crystal; space group; case; theory; result
Mg3Y3IrAgCu; P3; -; PBEsol; density of states within about 0.4 eV of the Fermi level 0.755 states/eV per atom
Fe3PdNi4; Pmma; neutral Pd on the Fe site (site 1 of 3), supercell size: 32 atoms; PBEsol; "density of states within about 0.4 eV of the Fermi level 0.872 states/eV per atom; spin polarisation near the Fermi level -51.02 %; net spin moment of the cell 41.68 μB; largest spin moment on one atom 2.829 μB"
Rh2Sb(100); Pnma; film thickness 5.7 Å; rev-vdW-DF2; density of states within about 0.4 eV of the Fermi level 1.010 states/eV per atom
ScZrPSe; R3m; neutral missing Se atom, supercell size: 52 atoms; PBEsol; density of states within about 0.4 eV of the Fermi level 0.376 states/eV per atom
K2TiSnO6; P4mm; -; TASK; "density of states within about 0.4 eV of the Fermi level 0.424 states/eV per atom; spin polarisation near the Fermi level -89.00 %; largest spin moment on one atom 0.493 μB"
Ca3Mg8La; R3m; neutral interstitial Ca, supercell size: 48 atoms; optB88-vdW; density of states within about 0.4 eV of the Fermi level 0.696 states/eV per atom
Au4Ag; I4/m; Zn substituting for Ag, x_Zn = 16.7%; HSE06; density of states within about 0.4 eV of the Fermi level 0.227 states/eV per atom
Hf2Ti6C5; Cm; Mo substituting for Hf (4-fold site), 1 in 4; r2SCAN+SOC; density of states within about 0.4 eV of the Fermi level 0.443 states/eV per atom
ScPtNiSn; F-43m; -; HSE06; density of states within about 0.4 eV of the Fermi level 0.396 states/eV per atom
Fe3Te4; R-3; Cl substituting for Te (3-fold site), substituted fraction x = 1/16; PBEsol; "density of states within about 0.4 eV of the Fermi level 0.739 states/eV per atom; spin polarisation near the Fermi level 23.97 %; net spin moment of the cell 17.57 μB; largest spin moment on one atom 1.928 μB"
Mg3GaSn4; Pmmm; -; HSE06; density of states within about 0.4 eV of the Fermi level 0.392 states/eV per atom
Ti2C; P-3m1; neutral missing C atom, supercell size: 27 atoms; PBEsol; density of states within about 0.4 eV of the Fermi level 0.923 states/eV per atom
Pt5CdP; P4/mmm; Ga substituting for Cd, 1 in 4; rVV10; density of states within about 0.4 eV of the Fermi level 0.427 states/eV per atom
YNp3Sb4; Pm-3m; -; HISS; "density of states within about 0.4 eV of the Fermi level 0.105 states/eV per atom; spin polarisation near the Fermi level 36.83 %; largest spin moment on one atom 3.792 μB"
Ba2Mg6In; C2/m; Sr substituting for Ba, substituted fraction x = 1/8; PBEsol; density of states within about 0.4 eV of the Fermi level 0.626 states/eV per atom
MgYIr4; F-43m; neutral Y-on-Ir antisite, 24-atom cell; HSE06; density of states within about 0.4 eV of the Fermi level 0.515 states/eV per atom
YTaGe; I4/mmm; neutral Ta vacancy, 30-atom cell; HSE12; density of states within about 0.4 eV of the Fermi level 0.604 states/eV per atom
TaMnFe2Co4As4; Pm; -; r2SCAN+rVV10; "density of states within about 0.4 eV of the Fermi level 0.512 states/eV per atom; spin polarisation near the Fermi level -9.73 %; largest spin moment on one atom 3.711 μB"
SnGe2Si4C3; Cm; -; HSE12; density of states within about 0.4 eV of the Fermi level 0.102 states/eV per atom
Sc3SnN2; P6_3/mmc; -; LDA; density of states within about 0.4 eV of the Fermi level 0.258 states/eV per atom
cubic perovskite BaMoO3; Pm-3m; Se substituting for Mo, x_Se = 12.5%; r2SCAN; density of states within about 0.4 eV of the Fermi level 0.365 states/eV per atom
TiPdNi4; F-43m; Au substituting for Pd, substituted fraction x = 1/4; PBEsol; density of states within about 0.4 eV of the Fermi level 1.037 states/eV per atom
WH; P-3m1; Mo substituting for W, substituted fraction x = 1/18; r2SCAN+SOC; density of states within about 0.4 eV of the Fermi level 0.343 states/eV per atom
Y2InN; R-3m; C substituting for N, 1 in 7; HSE06; density of states within about 0.4 eV of the Fermi level 0.409 states/eV per atom